Computed values

HSE06 on r2SCAN geometries gives an O atom (neighbours Ga at 1.82 Å (which has 3 O), Ga at 1.85 Å (5 O), Ga at 2.06 Å (5 O); 3.77 Å from the defect) at interstitial H (charge 0; as a hydroxyl; nearest metals Ga at 2.4 Å, Ga at 2.6 Å, Ga at 2.6 Å, Ga at 3.2 Å and Ga at 3.2 Å) in glassy Ga₂O₃ (remark: a learned potential made the glass; this form is never the stable one in HSE06) an integrated s spin density within the atom's PAW sphere of 0.008 electrons and a p-projected spin density integrated over the atomic PAW sphere of 0.047 electrons.
r2SCAN+rVV10 gives AlN (wurtzite), Ca content 16.7% and Si content 16.7% of cation sites ((0001) film, εxx = εyy = 0%, single SQS cell (Al₃₂Ca₈Si₈N₄₈)) an effective coordination number of N of 3.3 and a mean N bond length of 1.869 Å.
ωB97X-D3(BJ) gives the gas-phase MoCl₄ + N₂H₄ → Mo(NH₂)₂Cl₄ oxidative addition transition state (singlet pathway, elementary step 1 of 2) (remark: spin-contaminated) a breaking N–N bond length of 1.44 Å, a Mayer BO for the N-N bond that undergoes cleavage of 0.97, a r(Mo–N) for the shorter of the bonds formed in the reaction of 2.22 Å, a Mo–N bond order (Mayer) for the shorter of the bonds formed in the reaction of 0.40, a Mo–N distance for the longer bond formed in the reaction of 2.53 Å and a Mayer BO of the longer Mo-N bond created by the reaction of 0.20.
LAK on r2SCAN geometries predicts that an O atom (bonded to 1 Ga and 3 Zn; 2.85 Å from the defect) at an O vacancy holding two H (charge 0; as two H on metals; the missing O was bonded to 2 Ga and 2 Zn; nearest metals Zn at 1.8 Å, Ga at 2.0 Å, Ga at 2.1 Å, Zn at 2.3 Å and Ga at 3.3 Å) in amorphous Ga-Zn oxide (Ga:Zn = 5:1) (remark: such values missed their lab check; a learned potential made the glass; the sign means little, as η is near 1) has a ¹⁷O C_Q of 3.36 MHz.
rev-vdW-DF2 gives AlHBr₂(ads) → AlBr₂(ads) + H(ads) on Al₃Sc(111) with mixed Al/Sc termination (remark: this method puts whole depositions too far uphill) a ΔE of reaction with adsorbates at infinite separation of -0.25 eV.
r2SCAN+rVV10//rev-vdW-DF2 predicts that cyclo[C(CHCH)CHCHCHCH](ads) on Co(0001) (remark: the same calculation in rev-vdW-DF2 missed its lab check) has a formation energy ΔEf with respect to gaseous CH₄ and H₂ of 7.47 eV.
PBEsol ΔSCF on r2SCAN+rVV10 geometries predicts that a surface As atom (bonded to 3 Ga, and to Si of the adsorbate; 0.2 Å below the adsorbate-free surface's top heavy atom) beside the adsorbed product of the step SiMe3(NMe2) → SiMe3* + NMe2* on bare GaAs(110) surface (adsorbate coverage of 0.74 per nm²) (remark: its lab check passed, but had no case like this; the product may have lower forms) has a XPS chemical shift of As 3d5/2 from the substrate component of 0.18 eV.
LC-ωPBE-D3(BJ)/SMD//B3LYP-D4 with no outer waters predicts that the aqueous equilibrium [B(OH)4]⁻ + C2H2O4 ⇌ [B(C2O4)(OH)2]⁻ + 2 H2O (ligand, in any protonation state: oxalate) (remark: not checked against measurements, and ωB97M-V/SMD's mean absolute error on binding constants is 8.1 log units) has a log10 equilibrium constant (25 °C) of 16.1.
r2SCAN on r2SCAN+rVV10 geometries gives a surface Ru atom (bonded to H and 9 Ru, and to C of the adsorbate; level with the adsorbate-free surface's top heavy atom) beside intact adsorbed butanal on clean Ru(0001) (adsorbate coverage of 0.99 per nm²) a Ru Bader charge (ground state) of 0.03 e and an atoms-in-molecules (AIM) charge on Ru with the core vacancy present and its charge counted of -0.25 e.
r2SCAN-D4//ωB97X-D3(BJ) gives the gas-phase dissociative ionization e⁻ + Si(vinyl)Cl2 → Si(vinyl)Cl + Cl⁺ + 2 e⁻ (remark: not checked against measurements) a minimum energy thermochemically required for the reaction at 0 K of 16.58 eV.
HSE06 on r2SCAN+rVV10 geometries gives the P21/c monoclinic phase of Hf₀.₅Zr₀.₅O₂ with Ti dopants occupying 6.25% of cation sites (in-plane cell vectors of the polar phase's (001) plane scaled by +3% biaxial strain, own orientation of lowest energy, one special quasi-random Hf₁₅Zr₁₅Ti₂O₆₄ cell) (remark: not checked against measurements) a total energy relative to the ferroelectric orthorhombic (Pca2_1) film of -115.2 meV per formula unit.
r2SCAN+rVV10//rev-vdW-DF2 gives SiF₄_ads → SiF₃_ads + F_ads on silicon-terminated TaSi₂(101̄2) (remark: the same calculation in rev-vdW-DF2 missed its lab check) an Ea from the adsorbed reactant of 0.67 eV and a transition-state energy referenced to the vapour-phase reactant of 0.40 eV.